Computed values

a-InGaZnO₄ (cooling rate 270 K/ps), O atom (bonded to 1 In and 2 Ga; 3.02 Å from the defect) at interstitial H (charge -1; as H on metal; nearest metals Zn at 1.7 Å, In at 1.9 Å, Ga at 2.9 Å, In at 3.1 Å and Ga at 3.5 Å) | HSE06 on r2SCAN geometries (remark: such values missed their lab check; a learned potential made the glass; usually not the lowest form at this charge; includes a lasting rearrangement of the glass) | ¹⁷O C_Q 6.58 MHz
amorphous In-Ga oxide (In:Ga = 1:2), O atom (bonded to 1 In and 2 Ga; 3.18 Å from the defect) at an O vacancy (charge +2; the missing O was bonded to 4 Ga; nearest metals Ga at 2.1 Å, Ga at 2.1 Å, Ga at 2.1 Å, Ga at 2.2 Å and Ga at 3.3 Å) | LAK on r2SCAN geometries (remark: such values missed their lab check; a learned potential made the glass) | ¹⁷O C_Q 5.44 MHz